First-principles data

According to rev-vdW-DF2, Sn-substituted RuAl(100) (Al-terminated, one Al → Sn, site depth 5.8 Å) (remark: this method missed its lab check on pure metals) has an E<sub>sub</sub> (Sn replacing Al, solid α-Sn and solid Al references) of 1.34 eV.
According to PBEsol on HSE06 geometries, the F<sub>As</sub> defect in GaAs (charge +1, spin 1/2, about Cs symmetry, nucleus: Ga with 3 As at 2.45 to 2.48 Å, with the most spin) (remark: this charge is never the stable one) has a Voronoi spin population of the atom of 0.321 electrons.
At the HSE06 ΔSCF level, an O atom (bonded to 2 Si at 1.59 to 1.60 Å with an angle of 153°; 2.0 Å into the amorphous SiO2 from the interface) in a stack of m-ZrO<sub>2</sub>(001) on a-SiO<sub>2</sub> (remark: atoms' shifts narrowly missed their lab check; one small model of the interface; includes this model's interface dipole) shows a ΔBE of O 1s (reference: mean line inside monoclinic ZrO<sub>2</sub>) of 1.64 eV.
At the HSE06 on r²SCAN geometries level, an O atom (bonded to 1 In and 3 Zn at 1.89 to 2.28 Å) in underdense amorphous InGaZnO<sub>4</sub> of density 5.24 g/cm³ (defect-free, quenched sample 2) (remark: such values missed their lab check; a learned potential made the glass) shows a ¹⁷O quadrupolar coupling constant C_Q of -2.28 MHz.
According to harmonic transition-state theory on rev-vdW-DF2, the reaction Ti(N(CH3)2)3(Cp)* → Ti(N(CH3)2)3* + (Cp)* on Al-terminated Al3Ti(110) (remark: this method missed its lab check on barriers; the barrier may be too low, as DFT didn't follow the whole path; DFT didn't follow the whole path) has a lg(k<sub>fwd</sub>/s⁻¹) at 200 °C of 1.8, a lg(k<sub>fwd</sub>/s⁻¹) at 300 °C of 3.8, a lg(k<sub>fwd</sub>/s⁻¹) at 400 °C of 5.3, a log10(k<sub>rev</sub>/s⁻¹) at 300 °C, per site at unit coverages of -5.1 and a log10 of the probability of reaction per surface impingement from the gas at 300 °C of -7.5.
At the DFT-r2SCAN level, Ga<sub>2</sub>RuLi (space group Fm-3m, no. 225) (remark: not checked against measurements) shows an areal ballistic conductance for transport normal to the (001) plane of 0.857 ×10¹⁵ S/m², an areal ballistic conductance for transport normal to the (110) plane of 0.853 ×10¹⁵ S/m², an areal ballistic conductance for transport normal to the (111) plane of 0.847 ×10¹⁵ S/m² and a direction-averaged specific Sharvin conductance of 0.855 ×10¹⁵ S/m².
At the DFT-PBEsol level, polar orthorhombic (Pca21) Hf0.5Zr0.5O2 with S on 6.25% of the anion sites (stress-free, one quasi-random Hf16Zr16O60S4 cell) (remark: not checked against measurements) shows a cell length a of 5.316 angstrom, a b lattice parameter of 5.077 angstrom and a cell length c of 5.097 angstrom.
According to B2GP-PLYP-D3(BJ)//ωB97X-D3(BJ), the gas-phase dissociative ionization e⁻ + InMe2(NMe3) → InMe2⁺ + NMe3 + 2 e⁻ (remark: not checked against measurements) has a thermodynamic threshold energy at 0 K of 6.50 eV.
According to rev-vdW-DF2, the surface reaction CH<sub>3</sub>N_ads → CH<sub>2</sub>N_ads + H_ads on C54-type TiSi<sub>2</sub>(131) terminated by both Si and Ti atoms (axis convention a < b < c) (remark: this method missed its lab check) has an activation energy (E<sub>a</sub>) relative to the adsorbed reactant state of 0.77 eV.
According to r²SCAN+rVV10 on rev-vdW-DF2 geometries, an ordered monolayer of the alkyne C20H38 (R-C≡CH → RCC* + ½ H2, R = octadecyl) on bare Cu(100) (remark: this kind of calculation missed its lab check) has a SAM packing density with the lowest energy per adsorbate (3.94 vs 4.51 vs 5.26) of 3.94 molecules/nm².
At the DFT-HSE06 level, Ni on La's site in hexagonal La2O3 (space group P-3m1) (in its lowest form at each charge) (remark: the supercell may bias an open shell's anisotropy; not checked against measurements) shows an algebraically smallest eigenvalue of P<sub>ij</sub>, the elastic dipole tensor, in the -1 charge state with E<sub>F</sub> at the valence-band edge (positive if the crystal expands) of -5.3 eV, an intermediate principal value of the elastic dipole tensor (positive = expansive) for charge state -1, Fermi level at the VBM of -3.6 eV and a highest principal component of the elastic dipole tensor, P<sub>max</sub> (charge state -1, Fermi level at the valence band maximum, positive for expansion of the host) of 1.1 eV.
At the scalar-relativistic LDA level, the S + Ti system (two neutral atoms in free space) (lowest electronic state found, relative to the separate atoms) (remark: not checked against measurements) shows a pair interaction energy at an interatomic distance of 0.45 Å of 1033.0 eV, a pair interaction energy at an interatomic distance of 0.5 Å of 772.2 eV, a pair interaction energy at an interatomic distance of 0.6 Å of 461.3 eV, a pair interaction energy at an interatomic distance of 0.7 Å of 293.3 eV, a pair interaction energy at an interatomic distance of 0.8 Å of 182.4 eV and a pair interaction energy at an interatomic distance of 0.9 Å of 109.7 eV.
According to ωB97M-V//ωB97X-D3(BJ), gaseous AsO2Cl (name: chlorodioxoarsenic) (remark: not checked against measurements) has a vertical ionization energy of 12.08 eV, an adiabatic ionization energy (AIE) of 11.52 eV, an E(neutral) − E(anion) with both at the neutral equilibrium geometry of 1.40 eV, an adiabatic electron affinity of 3.05 eV and a vertical electron detachment energy of the anion of 4.15 eV.
According to B2GP-PLYP-D3(BJ)//ωB97X-D3(BJ), the gas-phase dissociative ionization e⁻ + C6HF5 → C6HF4 (SMILES Fc1[c]cc(F)c(F)c1F) + F⁺ + 2 e⁻ (parent molecule: pentafluorobenzene) (remark: this method's mean absolute error is over its lab check's limit) has a thermodynamic threshold energy at 0 K of 22.65 eV.
At the r²SCAN+rVV10 level, a freestanding (011)-oriented HfO<sub>2</sub> thin film 8 cation layers thick, cut from the ferroelectric orthorhombic Pca2_1 phase (polar axis c, at +1.5% biaxial strain, with 1 × (OH⁻ added on the positive face and H⁺ added on the negative face) per 38 Å² cell) (remark: not checked against measurements) shows an in-plane normal stress of the equally strained bulk along the 5.30 Å lattice vector (positive in tension) of 6.23 GPa, an in-plane stress perpendicular to the 5.30 Å cell edge in the bulk crystal at the same strain (tensile positive) of 5.34 GPa, an absolute off-diagonal in-plane stress σ<sub>xy</sub> of the equally strained bulk crystal (x ∥ 5.30 Å lattice vector) of 0.01 GPa, a tensile surface stress along the 5.30 Å in-plane lattice vector (compression negative) of -0.36 N/m, a surface stress ⊥ 5.30 Å cell edge (+ tensile, − compressive) of 3.77 N/m and an absolute off-diagonal component of the surface stress tensor, with one axis along the 5.30 Å cell edge of 0.04 N/m.
At the r²SCAN+rVV10//rev-vdW-DF2 level, the reaction TiN* → Ti* + N* on N/Ti-terminated TiN(100) (remark: this method puts whole depositions too far uphill) shows a ΔE of reaction with adsorbates at infinite separation of 3.18 eV.
At the ωB97M-V//r²SCAN+rVV10 level, the reaction O-Ru(EtCp)* + H2O + H2O → O-Ru(OH)* + EtCpH + H2O (co-reactant's ligand exchange; following O-H* + Ru(EtCp)(dmpd) → O-Ru(EtCp)* + Hdmpd; the grafted Ru is bonded to one O and one OH of the surface; dmpd = 2,4-dimethylpentadienyl) on α-cristobalite SiO<sub>2</sub>(101) surface with a single-silanol density of 4.9 nm⁻² (1.63 nm² cell) (remark: r2SCAN+rVV10 missed its lab check on barriers; a lower path may exist; a spin crossing wasn't calculated) shows a barrier height referenced to the adsorbed state of 1.82 eV and an E<sub>TS</sub> relative to separated reactants of 0.29 eV.
According to transition-state theory on optB88-vdW//r²SCAN+rVV10, tricarbonyl(trimethylenemethane)ruthenium adsorbed on a-MoO<sub>3</sub> surface (4.1 OH nm⁻²) representing the native oxide of molybdenum (1.46 nm² cell) (remark: not checked against measurements; one patch of a glass that a learned potential made) has an Arrhenius desorption activation energy of the intact molecule at 250 °C of 0.80 eV, a log10 of the molecular desorption rate constant in s⁻¹ at 150 °C of 7.7, a log10 of the molecular desorption rate constant in s⁻¹ at 250 °C of 9.6, a log10 of the molecular desorption rate constant in s⁻¹ at 350 °C of 10.8 and a log10 of the molecular desorption rate constant in s⁻¹ at 450 °C of 11.6.
According to HSE06 on r²SCAN+rVV10 geometries, a t-ZrO<sub>2</sub> (112) slab in vacuum (P42/nmc, 3 cation layers) (indexed on a 3.6 × 3.6 × 5.2 Å cell, bare, held to its symmetry) (remark: not checked against measurements) has a polymorph energy of the bulk from which the slab was cut, measured from the monoclinic (P21/c) bulk of 95.3 meV per cation.
According to harmonic transition-state theory on r²SCAN+rVV10//rev-vdW-DF2, the reaction NiCl2* + Si* → NiCl* + SiCl* on Ni/Si-terminated NiSi(111) (remark: the same calculation in rev-vdW-DF2 missed its lab check on barriers) has a log10 k<sub>fwd</sub> (s⁻¹ per site, unit coverages) at 200 °C of 5.6, a log10 k<sub>fwd</sub> (s⁻¹ per site, unit coverages) at 300 °C of 6.9, a log10 k<sub>fwd</sub> (s⁻¹ per site, unit coverages) at 400 °C of 7.8 and a log10(k<sub>rev</sub>/s⁻¹) at 300 °C, per site at unit coverages of 3.8.
According to RPBE on r²SCAN geometries, amorphous TaB<sub>2</sub> with one added Al atom (relaxed from the largest voids, mean over sites) (remark: the same calculation in r2SCAN missed its lab check; a learned potential made the glass; other atoms move most in some hops; the glass settled further at some sites; single hops understate the barrier to diffusion) has a lowest single-hop migration barrier of 1.94 eV and a solution energy at the easiest hop's saddle against bulk Al of 2.45 eV.
According to r²SCAN+rVV10, a (110) superlattice of rock-salt MgO and CaO (3 and 1 cation planes in turn, stress-free) (remark: not checked against measurements) has an energy relative to 0.75 rock-salt MgO + 0.25 rock-salt CaO of 209.3 meV per formula unit.
According to RPBE on rescaled r²SCAN geometries, an isolated 0.45 nm thick (100) slab of NiSi<sub>2</sub> (space group Fm-3m, no. 225) (3 atomic layers, both faces Si-terminated) (remark: not checked against measurements) has an energy ΔE above the bulk crystal at T = 0 K with diamond-phase Si as the reservoir for atoms in excess of stoichiometry of 0.559 eV/atom and a surface energy per nominal area at 0 K (excess atoms referenced to diamond-cubic Si) of 1.49 J m⁻².
According to r²SCAN-D4//ωB97X-D3(BJ), the gas-phase ion-pair formation e⁻ + Pt(MeCp)Me3 → Pt(MeCp)Me2⁺ + CH3⁻ + e⁻ (remark: not checked against measurements) has a thermodynamic threshold energy at 0 K of 8.79 eV.
At the LAK + Boltzmann transport with a constant relaxation time level, fcc Pb (r2SCAN structure) (remark: the same calculation in r2SCAN missed its lab check on Hall coefficients for a constant mean free path; the mean Hall coefficient's sign depends on the scattering that is assumed) shows a low-field ordinary Hall constant at 295 K (positive if hole-like) of -0.167 ×10⁻¹⁰ m³/C.
At the ωB97M-V/SMD//B3LYP-D4 level, the aqueous cleavage of the Hf-N bond of Hf(NH2)3-NHHf(NH2)3 (a cluster model of a nitrogen-rich nitride of Hf) by acid hydrolysis with H3O⁺ (3 further explicit waters, etchant at 1 mol/L, hydrolysis) (remark: this method missed its lab check; the metal has fewer neighbors than in many solids, so may react far more easily than its film; the metal may hold too few waters; ωB97M-V's barriers on metals are below measured ones; forms with a further bridge, which can be much lower, were left out) shows a gas-phase electronic energy component of the Gibbs free energy of activation at 25 °C of 90.1 kJ mol⁻¹, an implicit solvation contribution to the free energy barrier at 25 °C of -32.1 kJ mol⁻¹, a ZPE contribution to ΔG‡ at 25 °C of -14.4 kJ mol⁻¹, a thermal enthalpy term ΔH‡_therm of the Gibbs energy of activation at 25 °C of 3.6 kJ mol⁻¹ and an entropic contribution (−TΔS‡) to the Gibbs free energy of activation at 25 °C of -11.2 kJ mol⁻¹.
At the DD-PBE0 on HSE06 geometries level, interstitial H in HfZrO4 (space group Pc) (polar orthorhombic phase, Hf and Zr in alternate (001) planes, charge 0, spin 1/2, about C1 symmetry, nucleus: Hf with 7 O at 2.04 to 2.31 Å and 1 H at 2.41 Å, 3.37 Å from the atom with the most spin) (remark: hardly checked against measurements for such a metal; this charge is never the stable one; the isotropic part lacks core polarization) shows an A<sub>iso</sub>(¹⁷⁷Hf) of -9.14 MHz and a ¹⁷⁷Hf anisotropic hyperfine parameter b (A∥ = a + 2b) of 1.24 MHz.
According to r²SCAN+rVV10, the reaction [C5H9O2]* + MoCl5 → Cl* + [C5H9O2]MoCl4 at a full inhibitor layer of pivalic acid (bound by tBuCOOH + OH* → C5H9O2* + H2O; 3.6 per nm²), less one molecule per cell, on amorphous Al<sub>2</sub>O<sub>3</sub> film surface with an areal OH density of 7.2/nm² (1.11 nm² cell) (remark: not checked against measurements; one patch of a glass that a learned potential made; the slab has a lower form) has an energy of the separated products relative to the separated reactants of 0.03 eV.
At the DFT-r2SCAN level, the H<sub>i</sub>-Au<sub>Si</sub> associate in Si (charge 0, Cs symmetry, local vibrational mode: the 2nd highest of 2, mainly a stretch of Si-H) (remark: the ground state's spin is unsure; less sure, as it changed much in a smaller cell; rough, as the stretch pulls hard on its neighbours) shows a harmonic vibrational wavenumber of 1038 cm⁻¹, an ω<sub>harm</sub> (defect H → D) of 756 cm⁻¹ and a wavenumber ν̃ in the harmonic approximation (Si-30 replacing one Si-28 atom 1.69 Å away from the defect's H) of 1036 cm⁻¹.
At the ωB97M-V/SMD//B3LYP-D4 level, the first intermediate on the reaction path for Hf–O cleavage by HF<sub>2</sub>⁻(aq) in HfO<sub>2</sub> modeled as the Hf(OH)<sub>3</sub>-OHf(OH)<sub>3</sub> cluster (2 further explicit waters, etchant at 1 mol/L, a path on which the metal first binds the new group; at this point: with the bond whole and a new group other than water on the metal) shows a Hf-O Wiberg bond order (bond to the leaving group) of 0.78, a q<sub>IAO</sub>(central Hf) of 1.72 e, a leaving-oxygen IAO charge of -0.88 e and a WBI of the newly formed Hf–F bond of 0.58.
According to LAK, MoPt2 (space group Immm) (r2SCAN structure, axes a < b < c) (remark: the lattice has imaginary phonons at 295 K in one or more functionals) has an areal ballistic conductance for transport normal to the (111) plane of 1.06 ×10¹⁵ S/m².
According to r²SCAN on HSE06 geometries, O on C's site next to a vacancy of Si in 4H-SiC (space group P63mc) (4H polytype, charge -1, spin 1/2, on the hexagonal site of C and the quasi-cubic site of Si, about C1 symmetry, nucleus: C with 3 Si at 1.83 to 1.84 Å, with the most spin) has a Voronoi spin population of the atom of 0.654 electrons.